First-principles data

Crystal, Symmetry, System, Method, Remark, Result, experiment
TaPd2Cu, #69, -, MACE-MPA-0 (machine-learned potential), -, polycrystalline shear modulus in the Voigt-Reuss-Hill approximation 82.10 GPa; aggregate Young's modulus Y (VRH) 216.2 GPa; second-order elastic constant C11 257.0 GPa; second-order elastic constant C12 171.9 GPa; second-order elastic constant C13 154.7 GPa; second-order elastic constant C33 291.2 GPa, -
MgHg2S3, Cm, Cm order, SevenNet-l3i5 (machine-learned potential), -, polycrystalline shear modulus in the Voigt-Reuss-Hill approximation 14.80 GPa; aggregate Young's modulus Y (VRH) 40.19 GPa; highest zone-center phonon frequency of the computed cell 307.8 cm-1; energy difference ΔE with respect to the Cc ordered configuration 2.336 meV atom⁻¹; Poisson's ratio (Voigt–Reuss–Hill average) 0.358; longitudinal wave velocity of the polycrystalline aggregate 3.454 km s⁻¹, -
Cd5HgS5Te, P3m1, -, r²SCAN, -, polycrystalline shear modulus in the Voigt-Reuss-Hill approximation 15.27 GPa; aggregate Young's modulus Y (VRH) 41.99 GPa; second-order elastic constant C11 77.83 GPa; second-order elastic constant C12 48.44 GPa; second-order elastic constant C13 40.59 GPa; second-order elastic constant C33 87.12 GPa, -
nickel trifluoride, #221, lattice parameters set to TiF3 values, GGA-PBEsol, "doubtful: a control may not isolate what it is meant to, or may not be quite as described", polycrystalline shear modulus in the Voigt-Reuss-Hill approximation 39.05 GPa; aggregate Young's modulus Y (VRH) 78.88 GPa; second-order elastic constant C11 102.7 GPa; second-order elastic constant C12 -11.12 GPa; second-order elastic constant C44 30.21 GPa, -
InAl3As2Bi2, #156, -, PET-MAD-S 1.6 (machine-learned potential), -, polycrystalline shear modulus in the Voigt-Reuss-Hill approximation 25.80 GPa; aggregate Young's modulus Y (VRH) 66.42 GPa; second-order elastic constant C11 84.10 GPa; second-order elastic constant C12 35.36 GPa; second-order elastic constant C13 30.25 GPa; second-order elastic constant C33 109.6 GPa, -
Cd4SeTe3, #156, -, r²SCAN, -, polycrystalline shear modulus in the Voigt-Reuss-Hill approximation 13.90 GPa; aggregate Young's modulus Y (VRH) 37.58 GPa; second-order elastic constant C11 61.71 GPa; second-order elastic constant C12 35.08 GPa; second-order elastic constant C13 28.83 GPa, -
ZnMg5Se4Te2, P3m1, -, PET-OMat-S (machine-learned potential), -, polycrystalline shear modulus in the Voigt-Reuss-Hill approximation 14.48 GPa; aggregate Young's modulus Y (VRH) 38.84 GPa; second-order elastic constant C11 60.85 GPa; second-order elastic constant C12 32.58 GPa; second-order elastic constant C13 27.59 GPa; second-order elastic constant C33 70.40 GPa, -
NiPd2Co, #139, -, PET-OMat-S (machine-learned potential), -, polycrystalline shear modulus in the Voigt-Reuss-Hill approximation 77.34 GPa; aggregate Young's modulus Y (VRH) 199.6 GPa; second-order elastic constant C11 228.4 GPa; second-order elastic constant C12 120.3 GPa; second-order elastic constant C13 129.2 GPa; second-order elastic constant C33 215.2 GPa, -
PtPd3Co4, I4/mmm, -, EAM (force field), -, polycrystalline shear modulus in the Voigt-Reuss-Hill approximation 64.95 GPa; aggregate Young's modulus Y (VRH) 176.1 GPa; second-order elastic constant C11 263.2 GPa; second-order elastic constant C12 174.9 GPa; second-order elastic constant C13 181.1 GPa; second-order elastic constant C33 235.0 GPa, -
SrAuBi, #194, -, vdW-DF3-opt2, -, polycrystalline shear modulus in the Voigt-Reuss-Hill approximation 23.91 GPa; aggregate Young's modulus Y (VRH) 61.22 GPa; second-order elastic constant C11 111.4 GPa; second-order elastic constant C12 60.47 GPa; second-order elastic constant C13 18.78 GPa; second-order elastic constant C33 51.02 GPa, -
ZrNi2Cd5, I4/mmm, -, MACE-MPA-0 (machine-learned potential), -, polycrystalline shear modulus in the Voigt-Reuss-Hill approximation 26.69 GPa; aggregate Young's modulus Y (VRH) 72.01 GPa; second-order elastic constant C11 136.9 GPa; second-order elastic constant C12 26.38 GPa; second-order elastic constant C13 74.26 GPa; second-order elastic constant C33 92.89 GPa, -
Ag4SnTe4, #121, -, PET-OMat-S (machine-learned potential), -, polycrystalline shear modulus in the Voigt-Reuss-Hill approximation 6.80 GPa; aggregate Young's modulus Y (VRH) 19.07 GPa; second-order elastic constant C11 35.44 GPa; second-order elastic constant C12 25.17 GPa; second-order elastic constant C13 32.96 GPa; second-order elastic constant C33 54.62 GPa, -
TaWSn2S8, #156, lattice parameters set to TaWV2S8 values, rVV10, doubtful: the result may have an error that comes from the set-up or the analysis, polycrystalline shear modulus in the Voigt-Reuss-Hill approximation 21.90 GPa; aggregate Young's modulus Y (VRH) 60.20 GPa; second-order elastic constant C13 33.43 GPa; second-order elastic constant C44 2.02 GPa, -
MgCd3S2Se2, #42, -, PET-OMAD-S (machine-learned potential), -, "polycrystalline shear modulus in the Voigt-Reuss-Hill approximation 15.05 GPa; aggregate Young's modulus Y (VRH) 41.29 GPa; Poisson's ratio (Voigt–Reuss–Hill average) 0.372; longitudinal wave velocity of the polycrystalline aggregate 3.965 km s⁻¹; speed of sound (shear waves, polycrystal) 1.791 km s⁻¹; θ_D from the mean sound velocity 203.4 K", -
LaHgGa, #194, -, PET-OMat-S (machine-learned potential), -, polycrystalline shear modulus in the Voigt-Reuss-Hill approximation 29.72 GPa; aggregate Young's modulus Y (VRH) 75.59 GPa; second-order elastic constant C11 113.3 GPa; second-order elastic constant C12 37.55 GPa; second-order elastic constant C13 41.17 GPa; second-order elastic constant C33 57.27 GPa, -
Sr3In2O5Se, #123, -, SevenNet-0 (machine-learned potential), -, polycrystalline shear modulus in the Voigt-Reuss-Hill approximation 15.05 GPa; aggregate Young's modulus Y (VRH) 42.15 GPa; second-order elastic constant C11 118.6 GPa; second-order elastic constant C12 110.1 GPa; second-order elastic constant C13 41.25 GPa; second-order elastic constant C33 74.32 GPa, -
LiScHfCoCu2Al3, #6, -, PET-OMat-S (machine-learned potential), -, "polycrystalline shear modulus in the Voigt-Reuss-Hill approximation 44.75 GPa; aggregate Young's modulus Y (VRH) 116.1 GPa; Poisson's ratio (Voigt–Reuss–Hill average) 0.297; longitudinal wave velocity of the polycrystalline aggregate 5.113 km s⁻¹; speed of sound (shear waves, polycrystal) 2.749 km s⁻¹; θ_D from the mean sound velocity 366.5 K", -
Ga2Al2As3Sb, P3m1, -, GFN1-xTB (tight binding), -, polycrystalline shear modulus in the Voigt-Reuss-Hill approximation 25.37 GPa; aggregate Young's modulus Y (VRH) 66.70 GPa; second-order elastic constant C11 95.70 GPa; second-order elastic constant C12 46.45 GPa; second-order elastic constant C13 33.39 GPa; second-order elastic constant C33 122.8 GPa, -
Au2Co2TeO6, #12, -, MACE-MPA-0 (machine-learned potential), -, "polycrystalline shear modulus in the Voigt-Reuss-Hill approximation 29.21 GPa; aggregate Young's modulus Y (VRH) 78.11 GPa; Poisson's ratio (Voigt–Reuss–Hill average) 0.337; longitudinal wave velocity of the polycrystalline aggregate 3.986 km s⁻¹; speed of sound (shear waves, polycrystal) 1.976 km s⁻¹; θ_D from the mean sound velocity 268.7 K", -
PdNi5, #12, -, EAM (force field), -, "polycrystalline shear modulus in the Voigt-Reuss-Hill approximation 68.25 GPa; aggregate Young's modulus Y (VRH) 180.1 GPa; Poisson's ratio (Voigt–Reuss–Hill average) 0.319; longitudinal wave velocity of the polycrystalline aggregate 5.199 km s⁻¹; speed of sound (shear waves, polycrystal) 2.680 km s⁻¹; θ_D from the mean sound velocity 394.1 K", -
MgCu2TiSe4, #82, -, MACE-MPA-0 (machine-learned potential), -, polycrystalline shear modulus in the Voigt-Reuss-Hill approximation 15.81 GPa; aggregate Young's modulus Y (VRH) 43.13 GPa; second-order elastic constant C11 69.88 GPa; second-order elastic constant C12 44.32 GPa; second-order elastic constant C13 45.93 GPa; second-order elastic constant C33 63.68 GPa, -
alpha-Sn, Fd-3m, -, GFN1-xTB (tight binding), -, polycrystalline shear modulus in the Voigt-Reuss-Hill approximation 17.86 GPa; aggregate Young's modulus Y (VRH) 48.66 GPa; second-order elastic constant C11 74.51 GPa; second-order elastic constant C12 50.90 GPa; second-order elastic constant C44 23.57 GPa; Poisson's ratio (Voigt–Reuss–Hill average) 0.362, "C11 69 GPa (cubic, single crystal), C12 29.3 GPa (semiconducting form), C44 36.2 GPa (gray tin); Sn (I41/amd): shear modulus 18 GPa (cast), Young's modulus 55 GPa (298 K); Sn (tetragonal, I41/amd): Poisson's ratio 0.33 (298 K)"
FeGa2Al6, #189, -, PET-OMat-S (machine-learned potential), -, polycrystalline shear modulus in the Voigt-Reuss-Hill approximation 30.42 GPa; aggregate Young's modulus Y (VRH) 81.20 GPa; second-order elastic constant C11 148.6 GPa; second-order elastic constant C12 58.72 GPa; second-order elastic constant C13 59.89 GPa; second-order elastic constant C33 97.33 GPa, -
V2Fe2PtNi3, #107, -, PET-OMat-S (machine-learned potential), -, polycrystalline shear modulus in the Voigt-Reuss-Hill approximation 91.32 GPa; aggregate Young's modulus Y (VRH) 235.8 GPa; second-order elastic constant C11 236.8 GPa; second-order elastic constant C12 159.8 GPa; second-order elastic constant C13 143.8 GPa; second-order elastic constant C33 336.5 GPa, -
Pb2MgSnS4, #166, -, PET-OMAD-S (machine-learned potential), -, polycrystalline shear modulus in the Voigt-Reuss-Hill approximation 31.10 GPa; aggregate Young's modulus Y (VRH) 79.35 GPa; second-order elastic constant C11 90.20 GPa; second-order elastic constant C12 35.84 GPa; second-order elastic constant C13 45.59 GPa; second-order elastic constant C33 98.62 GPa, -
FrK2AgAu2P2, C2/m, -, PET-MAD-S 1.6+D3(BJ) (machine-learned potential), -, "polycrystalline shear modulus in the Voigt-Reuss-Hill approximation 11.71 GPa; aggregate Young's modulus Y (VRH) 30.93 GPa; Poisson's ratio (Voigt–Reuss–Hill average) 0.321; longitudinal wave velocity of the polycrystalline aggregate 2.613 km s⁻¹; speed of sound (shear waves, polycrystal) 1.342 km s⁻¹; θ_D from the mean sound velocity 148.1 K", -
Mg2NiGa3, R-3m, -, SevenNet-l3i5 (machine-learned potential), -, polycrystalline shear modulus in the Voigt-Reuss-Hill approximation 23.15 GPa; aggregate Young's modulus Y (VRH) 63.47 GPa; second-order elastic constant C11 104.7 GPa; second-order elastic constant C12 66.93 GPa; second-order elastic constant C13 64.56 GPa; second-order elastic constant C33 142.6 GPa, -
C10H6N2Se2, P-1, -, r2SCAN+D3(BJ), -, polycrystalline shear modulus in the Voigt-Reuss-Hill approximation 4.50 GPa; aggregate Young's modulus Y (VRH) 12.01 GPa; Poisson's ratio (Voigt–Reuss–Hill average) 0.334, -
VWCr4, #51, -, PET-OMat-S (machine-learned potential), -, "polycrystalline shear modulus in the Voigt-Reuss-Hill approximation 59.30 GPa; aggregate Young's modulus Y (VRH) 163.7 GPa; Poisson's ratio (Voigt–Reuss–Hill average) 0.380; longitudinal wave velocity of the polycrystalline aggregate 5.669 km s⁻¹; speed of sound (shear waves, polycrystal) 2.493 km s⁻¹; θ_D from the mean sound velocity 357.8 K", -
KAlSTe, I212121, -, PET-OMat-S (machine-learned potential), -, "polycrystalline shear modulus in the Voigt-Reuss-Hill approximation 10.60 GPa; aggregate Young's modulus Y (VRH) 27.74 GPa; Poisson's ratio (Voigt–Reuss–Hill average) 0.308; longitudinal wave velocity of the polycrystalline aggregate 3.605 km s⁻¹; speed of sound (shear waves, polycrystal) 1.899 km s⁻¹; θ_D from the mean sound velocity 199.4 K", -
ZrVCu2Ga4, #99, -, PET-OMat-S (machine-learned potential), -, polycrystalline shear modulus in the Voigt-Reuss-Hill approximation 52.77 GPa; aggregate Young's modulus Y (VRH) 134.2 GPa; second-order elastic constant C11 145.8 GPa; second-order elastic constant C12 77.63 GPa; second-order elastic constant C13 75.20 GPa; second-order elastic constant C33 136.1 GPa, -
NaLiNb2Se4, #164, -, PET-OMat-S (machine-learned potential), -, polycrystalline shear modulus in the Voigt-Reuss-Hill approximation 39.58 GPa; aggregate Young's modulus Y (VRH) 98.87 GPa; second-order elastic constant C11 135.1 GPa; second-order elastic constant C12 53.66 GPa; second-order elastic constant C13 29.90 GPa; second-order elastic constant C33 104.2 GPa, -